Simulation summary

compound; case; method; remark; result
ZrO2 (Pca2₁) doped with Ti at 6.25% of the cation sublattice; (111) growth plane, 0% biaxial strain, disorder represented by a single quasi-random Zr30Ti2O64 supercell; r²SCAN+rVV10; -; "average Z*_Born(Ti) 5.30 e; average Z*_Born(Zr) 5.40 e; average Z*_Born(O) -2.69 e"
Ti-doped tetragonal HfO2 (P42/nmc) with 12.5% of the cation sites substituted; coherent with the (001) plane of the polar phase at 0% biaxial strain, in its own most stable orientation, one SQS supercell (Hf28Ti4O64); r²SCAN+rVV10; the tetragonal cell is distorted, and is tetragonal only on average; "average Z*_Born(Ti) 5.22 e; average Z*_Born(Hf) 5.28 e; average Z*_Born(O) -2.64 e"
Ti-doped tetragonal HfO2 (P42/nmc) with 6.25% of the cation sites substituted; coherent with the (001) plane of the polar phase at -2% biaxial strain, in its own most stable orientation, one SQS supercell (Hf30Ti2O64); r²SCAN+rVV10; the tetragonal cell is distorted, and is tetragonal only on average; "average Z*_Born(Ti) 5.15 e; average Z*_Born(Hf) 5.23 e; average Z*_Born(O) -2.61 e"
monoclinic (P21/c) Hf0.5Zr0.5O2 with Ti on 6.25% of the cation sites; clamped to the polar phase's (001) plane at -2% biaxial strain, in its own lowest orientation, one quasi-random Hf15Zr15Ti2O64 cell; r²SCAN+rVV10; -; "average Z*_Born(Ti) 5.18 e; average Z*_Born(Hf) 5.22 e; average Z*_Born(Zr) 5.29 e; average Z*_Born(O) -2.63 e"